Simulation summary

ZrN(100), bare before modification, with each of 7.2 N per nm² replaced by 3 F, 0.84 nm² supercell / r2SCAN+rVV10 (remark: a rebuilt layer, which a real surface needn't reach; from a provisional projection) / average ICOHP of the intact Zr–N back bonds before surface modification (lifted surface Zr bonded to 5 added F) -3.57 eV / avg. intact Zr-N back-bond ICOHP (after modification, lifted surface Zr bonded to 5 added F) -4.49 eV